Relaxed structures from a DFT study of interstitial C near the interface of Al2O3 on 4H-SiC(0001)

They can include metastable forms and reference structures, such as a clean host or a free molecule. Learned potentials proposed many of the starting structures, and made any amorphous part.

A periodic cell (Al50C76H4O81Si75, charge -2), relaxed in r2SCAN:
286
Lattice="11.0974 0 0 -0.4268 11.0892 0 0.2194 0.2714 24.2736" pbc="T T T"
C 8.174 0.77 0.113
C 10.326 3.054 0.208
C 7.314 3.719 0.194
C 4.279 4.412 0.159
C 6.483 6.629 0.21
C 0.432 8.182 0.2
C 5.581 9.6 0.168
C 0.051 0.065 0.286
C 5.17 1.483 0.29
C 3.427 7.486 0.259
C 8.673 8.886 0.255
C 2.58 10.45 0.272
C 2.209 2.311 0.367
C 1.292 5.212 0.365
C 9.464 5.954 0.404
Si 6.48 0.236 0.799
Si 8.605 2.494 0.786
Si 5.606 3.235 0.821
Si 4.738 6.163 0.761
Si 6.886 8.371 0.789
Si 0.455 1.815 0.881
Si 7.737 5.423 0.885
Si 1.7 6.992 0.861
Si 3.917 9.18 0.892
Si 0.866 9.873 0.882
Si 8.995 10.655 0.855
Si 3.488 1.046 0.973
Si 2.637 4.03 0.995
Si 10.706 4.716 1.045
Si 9.91 7.672 0.988
C 6.467 0.264 2.709
C 8.603 2.494 2.71
C 5.605 3.227 2.713
C 4.738 6.195 2.691
C 6.902 8.409 2.702
C 9.018 10.64 2.747
C 3.471 1.036 2.812
C 0.49 1.781 2.769
C 2.62 4.003 2.833
C 7.747 5.443 2.756
C 1.746 6.949 2.759
C 9.877 7.681 2.835
C 3.883 9.182 2.759
C 0.908 9.904 2.767
C 10.722 4.718 2.869
Si 1.755 0.537 3.418
Si 9.869 1.276 3.393
Si 6.897 1.993 3.358
Si 3.918 2.769 3.428
Si 9.003 4.208 3.432
Si 6.04 4.948 3.353
Si 3.041 5.741 3.41
Si 8.154 7.172 3.409
Si 5.178 7.926 3.359
Si 2.181 8.672 3.411
Si 10.294 9.415 3.421
Si 7.311 10.13 3.38
Si 4.342 10.887 3.411
Si 0.914 3.49 3.46
Si 0.059 6.456 3.464
C 6.068 4.924 5.208
C 1.761 0.541 5.3
C 9.877 1.272 5.286
C 6.898 1.983 5.257
C 3.912 2.765 5.302
C 0.923 3.493 5.325
C 9.026 4.215 5.309
C 3.038 5.739 5.289
C 0.057 6.457 5.332
C 8.149 7.178 5.293
C 5.16 7.929 5.261
C 2.176 8.681 5.295
C 10.293 9.416 5.302
C 7.306 10.124 5.271
C 4.324 10.89 5.29
Si 4.804 6.152 5.848
Si 6.461 0.264 5.924
Si 3.473 1.043 5.929
Si 0.485 1.771 5.936
Si 8.589 2.494 5.927
Si 5.638 3.228 5.915
Si 2.637 4.013 5.938
Si 7.739 5.449 5.943
Si 9.851 7.686 5.939
Si 6.86 8.399 5.934
Si 3.878 9.168 5.939
Si 0.901 9.908 5.942
Si 9.003 10.636 5.922
Si 10.735 4.725 5.957
Si 1.764 6.968 5.96
C 5.076 5.854 7.576
C 6.448 0.226 7.807
C 3.454 1.089 7.805
C 0.488 1.779 7.813
C 8.598 2.487 7.81
C 5.674 3.139 7.787
C 2.637 4.031 7.808
C 10.772 4.733 7.833
C 7.828 5.443 7.815
C 1.675 7.011 7.828
C 9.823 7.704 7.81
C 6.838 8.399 7.805
C 3.813 9.287 7.813
C 0.88 9.926 7.824
C 8.994 10.639 7.803
Si 8.131 0.763 8.434
Si 5.202 1.481 8.425
Si 2.194 2.319 8.441
Si 10.302 3.006 8.431
Si 7.341 3.752 8.447
Si 4.401 4.392 8.394
Si 8.529 8.911 8.444
Si 10.702 11.143 8.437
Si 1.381 5.268 8.474
Si 9.475 5.96 8.456
Si 6.47 6.657 8.479
Si 0.4 8.202 8.462
Si 5.552 9.594 8.488
Si 2.572 10.493 8.461
Si 3.21 7.72 8.642
C 4.506 6.625 8.696
C 8.116 0.771 10.333
C 5.185 1.524 10.301
C 2.18 2.317 10.348
C 10.279 2.994 10.314
C 4.352 4.391 10.286
C 9.486 5.991 10.335
C 8.536 8.939 10.327
C 10.704 11.135 10.32
C 7.344 3.772 10.374
C 1.356 5.246 10.379
C 6.558 6.656 10.386
C 0.412 8.199 10.362
C 5.558 9.634 10.414
C 2.574 10.497 10.376
C 3.258 7.638 10.535
Si 4.683 6.274 10.585
Si 3.473 1.116 10.948
Si 0.474 1.776 10.897
Si 8.567 2.49 10.881
Si 5.636 3.256 10.913
Si 2.663 4.032 10.924
Si 10.727 4.732 10.944
Si 8.982 10.648 10.906
Si 6.404 0.284 10.988
Si 9.818 7.731 10.963
Si 6.847 8.37 11.021
Si 0.883 9.91 10.957
Si 7.817 5.511 11.063
Si 1.672 6.973 11.052
Si 3.826 9.251 11.052
H 4.586 6.16 12.164
H 0.498 1.719 12.376
O 10.642 4.645 12.533
O 9.075 10.737 12.549
O 6.212 0.429 12.639
O 3.615 1.236 12.631
O 8.459 2.418 12.555
O 5.649 3.197 12.603
O 2.793 4.049 12.619
O 9.731 7.905 12.63
O 6.915 8.257 12.63
O 0.87 9.717 12.616
O 8.103 5.62 12.72
O 1.713 6.877 12.728
O 3.749 9.407 12.704
Al 4.045 2.967 13.519
Al 4.246 10.985 13.525
Al 9.337 4.165 13.618
Al 8.13 7.418 13.568
Al 9.566 1.083 13.733
Al 6.926 2.323 13.698
Al 2.013 8.536 13.687
Al 10.15 9.461 13.681
Al 2.578 5.485 13.873
O 10.307 2.66 14.144
O 10.45 11.144 14.435
O 7.972 1.028 14.617
O 5.073 1.893 14.607
O 7.73 3.744 14.604
O 8.701 8.914 14.636
O 3.953 4.422 14.721
O 2.912 7.146 14.734
O 2.689 10.21 14.67
O 0.468 8.803 14.792
O 1.989 1.689 14.935
Al 1.062 11.072 14.888
Al 0.693 2.842 15.043
O 1.291 4.582 14.957
O 9.762 5.251 15.052
O 5.144 10.505 15.189
O 7.621 6.823 15.255
Al 7.94 5.129 15.709
Al 6.694 11.2 15.795
Al 0.15 5.514 15.95
Al 3.805 9.642 16.078
Al 4.728 1.371 16.241
Al 8.141 8.388 16.223
Al 4.432 4.414 16.404
Al 2.844 7.185 16.484
O 10.937 2.419 16.638
O 0.977 6.911 16.622
Al 0.366 8.636 16.603
O 0.563 10.679 16.644
O 6.216 4.407 16.765
O 4.528 8.026 16.84
O 6.39 1.407 16.893
O 2.308 8.899 16.89
O 7.369 10.027 16.915
O 4.049 2.788 17.122
O 3.465 11.139 17.082
O 9.696 8.46 17.165
O 8.862 5.063 17.315
O 3.25 5.553 17.266
Al 0.212 0.962 17.543
O 0.331 4.732 17.628
Al 6.839 2.971 17.677
Al 10.021 3.591 17.741
O 7.283 7.457 17.729
Al 1.901 10.46 17.877
O 8.513 2.637 18.089
Al 5.62 7.788 18.213
O 1.817 1.13 18.383
Al 1.868 5.185 18.397
Al 8.634 6.477 18.351
O 9.642 11.251 18.542
Al 3.274 2.123 18.556
O 0.571 9.068 18.634
Al 7.121 10.317 18.693
O 5.539 9.491 18.898
Al 9.894 9.062 18.983
O 10.608 2.652 19.242
O 2.376 3.571 19.186
Al 9.139 1.484 19.397
O 6.153 3.463 19.354
O 9.818 7.229 19.419
O 2.661 10.039 19.393
O 4.592 1.198 19.476
O 5.354 6.46 19.518
O 7.359 0.817 19.558
O 8.185 9.298 19.616
O 1.689 6.443 19.68
Al 4.294 10.48 19.666
O 8.127 5.506 19.76
Al 1.779 8.417 19.83
Al 6.466 5.116 19.938
Al 1.011 2.836 20.088
Al 5.92 2.046 20.444
O 3.398 8.142 20.572
Al 9.43 6.273 20.917
O 10.208 9.703 20.939
O 1.509 1.368 21.032
Al 4.422 6.897 21.065
O 9.612 1.166 21.197
O 0.687 4.174 21.177
Al 1.504 5.806 21.422
Al 8.523 9.179 21.41
O 4.521 10.33 21.432
Al 11.148 0.265 21.48
O 1.369 9.049 21.523
O 4.422 2.556 21.596
O 3.422 5.468 21.591
O 11.016 6.83 21.73
O 8.283 7.387 21.704
O 7.204 2.334 21.782
O 6.449 5.14 21.775
O 5.737 7.878 21.843
O 9.255 4.675 21.999
Al 3.027 9.331 22.027
O 7.275 10.355 21.962
Al 2.98 1.438 22.113
Al 8.26 0.938 22.381
Al 7.661 3.948 22.511
Al -0.002 8.504 22.537
Al 5.759 9.594 22.482
Al 3.934 4.059 22.611
Al 6.886 6.778 22.564
Al 10.851 4.189 22.727
O 2.743 10.953 23.013
O 0.38 0.337 23.132
O 3.524 8.024 23.097
O 9.37 9.131 23.11
O 2.596 2.812 23.162
O 1.235 5.248 23.207
H 5.361 1.731 23.471
H 9.75 6.282 23.592

A periodic cell (Al50C76H4O81Si75, charge -2), relaxed in r2SCAN:
286
Lattice="11.0974 0 0 -0.4268 11.0892 0 0.2194 0.2714 24.2736" pbc="T T T"
C 8.165 0.758 0.119
C 10.316 3.034 0.195
C 7.305 3.713 0.203
C 4.272 4.403 0.159
C 6.477 6.624 0.213
C 0.428 8.169 0.205
C 5.57 9.593 0.178
C 0.047 0.047 0.289
C 5.164 1.48 0.307
C 3.418 7.474 0.264
C 8.666 8.877 0.253
C 2.575 10.438 0.286
C 2.201 2.296 0.361
C 1.282 5.198 0.362
C 9.45 5.944 0.409
Si 6.471 0.228 0.811
Si 8.596 2.484 0.788
Si 5.598 3.235 0.838
Si 4.732 6.155 0.764
Si 6.879 8.365 0.797
Si 0.448 1.798 0.877
Si 7.723 5.417 0.9
Si 1.695 6.977 0.874
Si 3.908 9.166 0.909
Si 0.863 9.856 0.898
Si 8.99 10.644 0.861
Si 3.48 1.034 0.981
Si 2.625 4.012 0.988
Si 10.694 4.698 1.034
Si 9.901 7.663 0.99
C 6.457 0.26 2.723
C 8.591 2.484 2.712
C 5.595 3.235 2.736
C 4.732 6.19 2.686
C 6.893 8.405 2.712
C 3.464 1.018 2.819
C 0.483 1.76 2.765
C 2.608 3.973 2.814
C 10.706 4.689 2.847
C 7.726 5.44 2.777
C 1.742 6.922 2.767
C 9.869 7.674 2.831
C 3.873 9.163 2.778
C 0.909 9.882 2.784
C 9.014 10.63 2.754
Si 1.749 0.518 3.429
Si 9.861 1.268 3.395
Si 6.883 1.995 3.364
Si 3.906 2.752 3.432
Si 0.904 3.473 3.449
Si 8.99 4.2 3.425
Si 6.012 4.965 3.39
Si 3.045 5.703 3.407
Si 8.152 7.173 3.417
Si 5.17 7.91 3.37
Si 10.294 9.402 3.434
Si 7.307 10.128 3.386
Si 4.331 10.868 3.424
Si 0.042 6.427 3.452
Si 2.172 8.638 3.452
C 3.055 5.679 5.249
C 1.755 0.524 5.312
C 9.866 1.276 5.29
C 6.88 2.002 5.267
C 3.909 2.735 5.304
C 0.912 3.476 5.312
C 8.999 4.212 5.299
C 6.027 4.972 5.28
C 0.029 6.418 5.283
C 8.151 7.194 5.301
C 5.166 7.922 5.277
C 2.177 8.649 5.345
C 10.295 9.415 5.317
C 7.305 10.139 5.284
C 4.322 10.868 5.306
Si 6.453 0.283 5.918
Si 3.469 1.016 5.934
Si 0.481 1.767 5.937
Si 8.577 2.503 5.924
Si 5.612 3.251 5.916
Si 2.63 3.981 5.931
Si 10.717 4.714 5.935
Si 7.739 5.466 5.926
Si 4.736 6.201 5.941
Si 6.866 8.419 5.933
Si 9.01 10.643 5.932
Si 1.752 6.913 6.049
Si 9.879 7.681 5.957
Si 3.883 9.136 5.958
Si 0.904 9.881 5.969
C 2.453 6.654 7.75
C 6.457 0.314 7.804
C 3.474 1.016 7.818
C 0.475 1.793 7.817
C 8.57 2.516 7.813
C 5.626 3.268 7.803
C 2.635 3.932 7.802
C 10.724 4.687 7.799
C 7.816 5.48 7.808
C 4.939 6.192 7.823
C 1.021 7.04 7.769
C 9.708 7.782 7.826
C 6.831 8.464 7.825
C 8.994 10.688 7.82
C 3.92 9.216 7.857
C 0.882 9.987 7.852
Si 11.138 0.101 8.448
Si 8.139 0.815 8.437
Si 5.179 1.551 8.417
Si 2.203 2.262 8.426
Si 10.286 3.013 8.415
Si 7.331 3.791 8.439
Si 4.33 4.517 8.416
Si 1.367 5.297 8.385
Si 9.519 6.011 8.428
Si 6.564 6.697 8.459
Si 3.744 7.469 8.52
Si 0.259 8.355 8.533
Si 8.501 8.978 8.453
Si 5.597 9.706 8.477
Si 2.605 10.407 8.48
C 8.126 0.821 10.342
C 5.184 1.582 10.299
C 10.282 3.03 10.311
C 4.345 4.522 10.326
C 1.354 5.267 10.327
C 9.492 6.043 10.321
C 8.565 8.981 10.345
C 10.721 11.174 10.342
C 2.205 2.313 10.352
C 7.339 3.825 10.367
C 6.511 6.727 10.363
C 3.529 7.497 10.415
C 0.465 8.26 10.423
C 5.605 9.702 10.401
C 2.617 10.455 10.394
Si 0.48 1.816 10.904
Si 8.573 2.54 10.885
Si 5.632 3.304 10.902
Si 2.634 4.055 10.906
Si 10.732 4.775 10.922
Si 1.773 6.979 10.921
Si 8.997 10.696 10.917
Si 6.418 0.343 10.99
Si 3.491 1.106 10.954
Si 7.828 5.563 11.027
Si 4.803 6.238 10.971
Si 9.861 7.766 10.986
Si 6.882 8.451 11.021
Si 3.903 9.211 10.997
Si 0.904 9.958 11
H 0.507 1.772 12.383
O 10.628 4.689 12.516
H 4.793 6.155 12.466
O 6.202 0.434 12.637
O 3.636 1.21 12.642
O 8.445 2.471 12.559
O 5.624 3.235 12.587
O 2.783 4.063 12.61
O 1.846 6.931 12.614
O 6.9 8.29 12.626
O 9.068 10.77 12.562
O 8.059 5.691 12.681
O 9.73 7.933 12.653
O 3.772 9.327 12.656
O 0.9 9.807 12.666
Al 4.034 2.961 13.524
Al 4.25 10.91 13.49
Al 9.346 4.171 13.612
Al 8.117 7.444 13.567
Al 9.554 1.102 13.747
Al 6.904 2.369 13.719
Al 2.022 8.532 13.666
Al 10.124 9.486 13.705
Al 2.543 5.465 13.889
O 10.308 2.676 14.14
O 10.425 11.16 14.464
O 7.96 1.062 14.618
O 5.118 1.975 14.627
O 7.727 3.788 14.585
O 8.67 8.942 14.64
O 2.717 10.172 14.634
O 3.932 4.432 14.718
O 2.868 7.117 14.727
O 0.462 8.813 14.783
Al 1.062 11.041 14.839
O 1.994 1.67 14.895
Al 0.696 2.823 15.042
O 1.269 4.575 14.953
O 9.757 5.274 15.034
O 7.611 6.838 15.247
O 5.144 10.517 15.162
Al 7.947 5.151 15.707
Al 6.692 11.212 15.79
Al 0.135 5.512 15.96
Al 3.814 9.64 16.071
Al 4.731 1.385 16.23
Al 8.128 8.399 16.231
Al 4.428 4.412 16.402
Al 2.83 7.181 16.481
O 10.942 2.412 16.632
O 0.961 6.914 16.616
Al 0.359 8.641 16.603
O 0.576 10.674 16.622
O 6.212 4.406 16.764
O 4.53 8.019 16.82
O 6.386 1.407 16.897
O 2.312 8.896 16.872
O 7.352 10.032 16.911
O 3.464 11.142 17.05
O 4.037 2.788 17.119
O 9.688 8.469 17.159
O 8.875 5.072 17.305
O 3.242 5.552 17.263
Al 0.216 0.947 17.529
O 0.335 4.724 17.626
Al 6.835 2.971 17.685
Al 10.026 3.584 17.745
O 7.276 7.455 17.722
Al 1.907 10.458 17.86
O 8.513 2.641 18.086
Al 5.611 7.782 18.21
O 1.82 1.12 18.371
Al 1.869 5.175 18.407
Al 8.629 6.478 18.352
O 9.64 11.245 18.529
Al 3.272 2.116 18.558
O 0.569 9.065 18.621
Al 7.109 10.317 18.692
O 5.528 9.486 18.892
Al 9.89 9.068 18.987
O 10.61 2.643 19.238
O 2.374 3.561 19.19
Al 9.139 1.476 19.396
O 6.146 3.461 19.356
O 9.813 7.229 19.415
O 2.665 10.026 19.371
O 4.591 1.189 19.47
O 5.346 6.46 19.519
O 7.358 0.816 19.553
O 8.173 9.295 19.609
O 1.685 6.438 19.678
Al 4.289 10.47 19.676
O 8.121 5.501 19.751
Al 1.772 8.418 19.83
Al 6.46 5.116 19.943
Al 1.008 2.826 20.095
Al 5.914 2.043 20.449
O 3.386 8.138 20.579
Al 9.426 6.272 20.917
O 10.196 9.701 20.92
O 1.507 1.355 21.032
Al 4.412 6.895 21.076
O 9.61 1.159 21.196
O 0.677 4.171 21.17
Al 1.498 5.801 21.424
Al 8.515 9.175 21.408
O 4.511 10.324 21.437
Al 11.145 0.253 21.483
O 1.358 9.06 21.519
O 4.42 2.542 21.596
O 3.417 5.458 21.589
O 11.013 6.832 21.725
O 8.273 7.383 21.695
O 7.202 2.33 21.783
O 6.445 5.138 21.776
O 5.731 7.876 21.847
O 9.247 4.674 21.996
Al 3.017 9.323 22.042
O 7.266 10.352 21.96
Al 2.979 1.423 22.119
Al 8.257 0.933 22.387
Al 7.655 3.945 22.519
Al -0.003 8.498 22.549
Al 5.752 9.592 22.492
Al 3.929 4.049 22.613
Al 6.882 6.776 22.568
Al 10.842 4.178 22.723
O 2.74 10.94 23.024
O 0.377 0.298 23.134
O 3.513 8.008 23.1
O 9.363 9.122 23.104
O 2.589 2.8 23.154
O 1.225 5.24 23.201
H 5.361 1.738 23.487
H 9.716 6.273 23.596

A periodic cell (Al50C76H4O81Si75, charge -1, net moment 1 μB), relaxed in r2SCAN:
286
Lattice="11.0974 0 0 -0.4268 11.0892 0 0.2194 0.2714 24.2736" pbc="T T T"
C 8.164 0.776 0.113
C 10.313 3.058 0.21
C 7.302 3.726 0.202
C 4.268 4.411 0.155
C 6.473 6.635 0.205
C 0.424 8.186 0.191
C 8.668 8.895 0.242
C 5.573 9.607 0.161
C 0.042 0.074 0.277
C 5.161 1.493 0.3
C 3.418 7.489 0.253
C 2.573 10.455 0.264
C 2.199 2.314 0.364
C 1.279 5.211 0.359
C 9.448 5.96 0.415
Si 4.726 6.161 0.742
Si 6.471 0.243 0.793
Si 8.593 2.5 0.784
Si 5.594 3.247 0.829
Si 1.69 6.99 0.843
Si 6.884 8.381 0.768
Si 8.986 10.663 0.848
Si 0.444 1.82 0.878
Si 7.718 5.431 0.892
Si 3.91 9.186 0.88
Si 0.855 9.881 0.862
Si 3.477 1.05 0.969
Si 2.625 4.033 0.99
Si 10.692 4.72 1.04
Si 9.901 7.681 0.979
C 6.456 0.276 2.712
C 8.587 2.504 2.716
C 5.591 3.246 2.733
C 4.723 6.193 2.67
C 1.732 6.939 2.742
C 6.905 8.423 2.681
C 0.894 9.916 2.746
C 9.009 10.652 2.748
C 3.46 1.04 2.812
C 0.478 1.788 2.771
C 2.606 4.005 2.835
C 7.721 5.457 2.776
C 9.868 7.693 2.832
C 3.876 9.181 2.753
C 10.703 4.722 2.869
Si 5.19 7.91 3.307
Si 1.744 0.542 3.411
Si 9.856 1.287 3.392
Si 6.879 2.008 3.36
Si 3.902 2.772 3.428
Si 8.982 4.22 3.425
Si 6.009 4.972 3.374
Si 3.035 5.743 3.399
Si 0.043 6.46 3.448
Si 8.147 7.192 3.405
Si 2.152 8.667 3.364
Si 10.289 9.428 3.417
Si 7.302 10.143 3.371
Si 4.331 10.894 3.402
Si 0.898 3.496 3.455
C 5.196 7.894 5.183
C 2.138 8.659 5.228
C 1.751 0.548 5.299
C 9.859 1.292 5.292
C 6.872 2.01 5.265
C 3.894 2.766 5.307
C 0.9 3.501 5.329
C 8.992 4.236 5.309
C 6.018 4.968 5.268
C 3.034 5.733 5.293
C 0.034 6.457 5.319
C 8.144 7.21 5.303
C 10.296 9.435 5.308
C 7.299 10.147 5.274
C 4.313 10.885 5.296
Si 3.882 9.101 5.762
Si 6.453 0.285 5.924
Si 3.456 1.04 5.934
Si 0.471 1.776 5.94
Si 8.568 2.514 5.924
Si 5.608 3.249 5.92
Si 2.612 4.006 5.936
Si 10.703 4.732 5.942
Si 7.717 5.482 5.925
Si 4.754 6.2 5.908
Si 1.739 6.951 5.929
Si 9.857 7.707 5.933
Si 6.847 8.438 5.929
Si 0.921 9.912 5.938
Si 9.002 10.654 5.924
C 3.823 8.719 7.49
C 6.492 0.344 7.799
C 3.438 1.143 7.804
C 0.47 1.788 7.824
C 8.578 2.541 7.81
C 5.622 3.242 7.807
C 2.601 4.031 7.818
C 10.693 4.73 7.821
C 7.73 5.505 7.807
C 4.782 6.118 7.796
C 1.686 6.904 7.811
C 9.864 7.723 7.812
C 6.828 8.463 7.837
C 0.941 9.929 7.833
C 9.002 10.666 7.81
Si 8.161 0.829 8.445
Si 5.177 1.534 8.444
Si 10.274 3.013 8.44
Si 4.34 4.449 8.441
Si 9.435 5.999 8.448
Si 3.424 7.239 8.409
Si 10.715 11.141 8.443
Si 2.173 2.334 8.451
Si 7.312 3.789 8.453
Si 1.289 5.217 8.459
Si 6.441 6.717 8.478
Si 0.489 8.197 8.469
Si 8.567 8.936 8.459
C 3.946 9.58 8.636
Si 5.716 9.802 8.638
Si 2.53 10.636 8.622
C 8.127 0.825 10.345
C 5.169 1.558 10.326
C 10.269 3.014 10.321
C 4.332 4.489 10.334
C 9.457 6.018 10.322
C 3.445 7.385 10.306
C 8.586 8.948 10.342
C 10.693 11.15 10.324
C 2.182 2.34 10.366
C 7.325 3.814 10.366
C 1.313 5.229 10.361
C 6.465 6.723 10.374
C 0.496 8.201 10.366
C 5.71 9.716 10.531
C 2.49 10.579 10.505
Si 3.856 9.221 10.666
Si 0.467 1.79 10.908
Si 8.562 2.533 10.905
Si 5.625 3.283 10.921
Si 2.619 4.044 10.949
Si 8.982 10.68 10.92
Si 3.459 1.144 11.03
Si 10.692 4.746 10.951
Si 7.788 5.55 11.043
Si 4.753 6.229 10.956
Si 1.762 6.937 10.961
Si 9.874 7.736 10.97
Si 0.861 9.939 11.008
Si 6.434 0.347 11.053
Si 6.9 8.434 11.082
H 0.502 1.727 12.383
H 4.713 6.192 12.448
O 10.599 4.671 12.536
O 3.688 9.268 12.5
O 8.438 2.472 12.569
O 5.635 3.248 12.593
O 2.789 4.058 12.631
O 1.833 6.888 12.628
O 9.769 7.881 12.63
O 0.806 9.715 12.648
O 9.059 10.748 12.557
O 6.191 0.468 12.688
O 3.654 1.246 12.702
O 8.039 5.663 12.683
O 6.947 8.234 12.672
Al 4.225 10.783 13.416
Al 4.071 2.97 13.558
Al 9.343 4.114 13.645
Al 8.168 7.388 13.589
Al 2.088 8.523 13.61
Al 10.183 9.436 13.696
Al 9.567 1.055 13.769
Al 6.894 2.345 13.752
Al 2.554 5.455 13.915
O 10.33 2.632 14.135
O 10.446 11.121 14.454
O 7.978 1.038 14.631
O 7.743 3.76 14.609
O 8.738 8.88 14.637
O 2.739 10.134 14.584
O 5.185 2.065 14.682
O 3.942 4.442 14.728
O 2.899 7.108 14.716
O 0.512 8.809 14.795
O 2.002 1.631 14.93
Al 1.071 10.999 14.866
O 1.278 4.55 14.957
O 9.765 5.241 15.045
Al 0.71 2.794 15.054
O 5.141 10.503 15.127
O 7.628 6.809 15.263
Al 7.947 5.124 15.733
Al 6.686 11.187 15.782
Al 0.146 5.492 15.963
Al 3.828 9.627 16.056
Al 4.741 1.384 16.227
Al 8.152 8.376 16.227
Al 4.451 4.404 16.409
Al 2.852 7.173 16.47
O 10.945 2.399 16.637
O 0.985 6.892 16.616
Al 0.382 8.62 16.605
O 0.582 10.657 16.634
O 6.237 4.395 16.771
O 4.55 8.014 16.806
O 6.392 1.367 16.914
O 2.33 8.887 16.868
O 7.364 10.008 16.894
O 3.469 11.131 17.025
O 4.054 2.786 17.129
O 9.706 8.447 17.164
O 8.892 5.062 17.321
O 3.264 5.549 17.265
Al 0.229 0.938 17.533
O 0.347 4.71 17.63
Al 6.842 2.943 17.683
Al 10.033 3.576 17.747
O 7.294 7.446 17.727
Al 1.925 10.453 17.855
O 8.521 2.624 18.078
Al 5.627 7.778 18.197
O 1.834 1.117 18.366
Al 1.881 5.179 18.397
Al 8.648 6.476 18.356
O 9.656 11.234 18.536
Al 3.278 2.121 18.561
O 0.583 9.054 18.621
Al 7.121 10.311 18.677
O 5.541 9.481 18.883
Al 9.903 9.063 18.977
O 10.612 2.639 19.242
O 2.381 3.566 19.192
Al 9.145 1.469 19.39
O 6.159 3.453 19.354
O 9.825 7.231 19.426
O 2.678 10.025 19.368
O 4.596 1.189 19.468
O 5.357 6.453 19.506
O 7.365 0.808 19.554
O 8.188 9.299 19.606
O 1.693 6.437 19.677
Al 4.304 10.472 19.661
O 8.132 5.504 19.761
Al 1.786 8.412 19.819
Al 6.472 5.109 19.93
Al 1.011 2.835 20.088
Al 5.919 2.038 20.443
O 3.399 8.137 20.571
Al 9.43 6.273 20.92
O 10.211 9.698 20.936
O 1.511 1.363 21.022
Al 4.424 6.889 21.049
O 9.61 1.158 21.191
O 0.679 4.172 21.174
Al 1.501 5.803 21.417
Al 8.521 9.181 21.399
O 4.52 10.329 21.426
Al 11.149 0.264 21.473
O 1.371 9.056 21.511
O 4.417 2.55 21.593
O 3.419 5.467 21.59
O 11.018 6.828 21.733
O 8.285 7.39 21.708
O 7.199 2.331 21.786
O 6.445 5.139 21.771
O 5.732 7.875 21.838
O 9.248 4.676 22.008
Al 3.028 9.329 22.018
O 7.273 10.353 21.959
Al 2.976 1.436 22.107
Al 8.258 0.937 22.374
Al 7.653 3.948 22.511
Al -0.005 8.507 22.52
Al 5.756 9.593 22.473
Al 3.929 4.054 22.602
Al 6.883 6.777 22.555
Al 10.844 4.181 22.721
O 2.744 10.953 23.01
O 0.376 0.371 23.126
O 3.518 8.03 23.096
O 9.373 9.148 23.103
O 2.591 2.807 23.161
O 1.228 5.234 23.204
H 5.355 1.755 23.48
H 9.722 6.28 23.601
